DFT results

| Formula | Space group | System | Method | Local magnetic moment on Ag [μ_B] | Ω_rel [Å3] | Shortest Ag-Ti interatomic distance [Å] | Shortest Ag-Si interatomic distance [Å] |
|---|---|---|---|---|---|---|---|
| pentatitanium trisilicide | P63/mcm, #193 | one extra Ag atom, having taken the site of one Si, which it pushed off | DFT-r2SCAN | 0 | 18.6 | 2.68 | 2.95 |